| Formula | Functional | Interface energy per unit area [J/m^2] |
|---|---|---|
| V contact to AlP (001) | r2SCAN | -0.00895 |
| Y5Si3 contact to Si (111) | r2SCAN | 0.470 |
| Tb on In2AsP(110) | r2SCAN | -3.45 |
| Ti2AlN contact to InGaAs2 (001) | r2SCAN | -0.366 |
| Tl contact to AlGaSb2 (001) | r2SCAN | 0.470 |
| Gd3Si5 contact to AlSb (110) | r2SCAN | 0.0505 |
| TaGe2 contact to Ge (111) | r2SCAN | 1.47 |
| Tl on InP(110) | r2SCAN | 0.592 |
| TiSi contact to Si (001), with Li segregated at the interface | r2SCAN | 1.37 |
| YAs contact to CdZnTe2 (110) | r2SCAN | 0.707 |
| ReSi on Si(001) | r2SCAN | 1.55 |
| Sc contact to GaAs (001) | r2SCAN | -3.27 |